DFT results

[DFT (LDA)] HgInAs (C2/m, monoclinic), -1.2% [001] uniaxial strain: electronic DOS in a window of about ±0.2 eV centered on the Fermi energy = 0.311 states/eV per atom
[PET-OMat-S (machine-learned potential)] Re3Pt12Cu (P4/mmm): ΔH_f = 0.01 eV/atom
[Stillinger-Weber (force field)] Cd2Hg2STe3 (P3m1), -1% biaxial strain in the (0001) plane: E_strain = 1.701 meV/atom, average in-plane normal stress (+ tensile, − compressive) = -0.873 GPa
[rVV10] C4Cl6 (C2/m, monoclinic): harmonic average of the effective mass of holes over crystal directions = 1.893 m0
[SevenNet-0 (machine-learned potential)] GdRu2GeSi (I4mm): ΔH_f = -0.81 eV/atom
[PET-OMAD-S (machine-learned potential)] α′-Ag3In (Pm-3m): softest optical mode frequency at q = 0 (negative if unstable) = 90.03 cm⁻¹
[r2SCAN+rVV10] Hf6ZnBi2 (P-62m, hexagonal): electronic DOS in a window of about ±0.2 eV centered on the Fermi energy = 0.402 states/eV per atom
[GAM] In2AlN2As (P3m1), +2% biaxial strain in the (0001) plane (remark: doubtful): E_strain = 6.364 meV/atom
[MACE-MPA-0 (machine-learned potential)] Sr2TiPtO6 (P4/mbm, tetragonal): atomic volume = 12.5 Å^3/atom
[MVS] HfMnGaC (P-6m2, hexagonal), FM: electronic DOS in a window of about ±0.2 eV centered on the Fermi energy = 0.458 states/eV per atom, spin polarization P close to the Fermi level = -1.94 %, maximum atom-resolved spin moment = 2.531 μB
[DSH] Ca2BaI6 (P-31m, trigonal), pressurized to 1 GPa: theoretical lowest direct bandgap = 5.808 eV
[DFT (LDA)] CoTa (Pm-3m, cubic) (remark: not the ground state): theoretical bandgap = 0.00 eV
[rSCAN] zinc-blende InN, pressurized to 15 GPa (remark: doubtful: the gap is so narrow that the bands may be crossed or inverted): theoretical lowest direct bandgap = 0.135 eV [measured: InN (zincblende, F-43m) at ambient pressure: band gap = 0.61 eV (direct)]
[PET-OMat-S (machine-learned potential)] Sr2FeTaO6 (P4/mmm): G_VRH = 91.67 GPa, modulus of elasticity (Hill average) = 228.9 GPa, elastic tensor component C11 = 322.0 GPa, elastic tensor component C12 = 80.84 GPa, elastic tensor component C13 = 81.87 GPa, elastic tensor component C33 = 243.7 GPa
[r2SCAN+rVV10] Fe2Co3PtNi2 (Pmm2, orthorhombic): atomic volume = 11.6 Å^3/atom
[DFT (LDA)] ScIr2Ga (Fm-3m, cubic): polycrystalline Poisson's ratio ν (Hill average) = 0.304, speed of sound (longitudinal, polycrystalline) = 5.090 km s⁻¹, transverse acoustic velocity v_T in polycrystalline form = 2.700 km s⁻¹, Θ_D (elastic) = 368.2 K
[DFT-PBEsol] InGaTe2 (I4/mcm): bulk modulus B_0 = 29 GPa
[PBE0] HgAlGaSe2Te2 (C2, monoclinic): theoretical bandgap = 2.43 eV
[DFT-r2SCAN] Lu2SnO (P4/nmm, tetragonal), +4.5% [110] uniaxial strain: electronic DOS in a window of about ±0.2 eV centered on the Fermi energy = 0.120 states/eV per atom, E_strain = 23.48 meV/atom, σ (uniaxial, tension positive) = 8.159 GPa
[DFT-HSE06] TaW7 (P4/mmm, tetragonal), +2% (100) biaxial strain: theoretical bandgap = 0.00 eV
[DFT-HSE06] Ru2IrO6 (P-3m1, trigonal), (0001)-plane biaxial strain: +1.6%, cell clamped out of plane: electronic DOS in a window of about ±0.2 eV centered on the Fermi energy = 0.225 states/eV per atom
[r2SCAN+D3(BJ)] C5H11NO2 (P21/c, monoclinic) (remark: without LO-TO splitting): top zone-centre optical mode = 3575 cm⁻¹
[DFT-r2SCAN] TiGaBr6 (R-3, rhombohedral): softest optical mode frequency at q = 0 (negative if unstable) = 40.80 cm⁻¹
[DFT (LDA)] IrNO2F6 (Cmmm, orthorhombic) (remark: doubtful: it includes the strain energy of another functional's geometry): ΔH_f = -1.35 eV/atom